Computed values

- bare W(110) surface, reaction [C2H6N]* + Hf(OiPr)4 → OiPr* + [C2H6N]Hf(OiPr)3 (Hf(OiPr)4 = tetraisopropoxohafnium) at a full inhibitor layer of bis(dimethylamino)dimethylsilane (bound by SiMe2(NMe2)2 → SiC4H12N* + C2H6N*; 1.3 per nm²), at a gas pressure of 10 Pa, in a 1.48 nm² simulation cell: transition-state theory on rev-vdW-DF2//r2SCAN+rVV10 (remark: not checked against measurements; from a constrained structure, not a true saddle; with estimated vibrations) base-10 logarithm of the unimolecular rate constant from the adsorbed state in s⁻¹ at 250 °C -10.0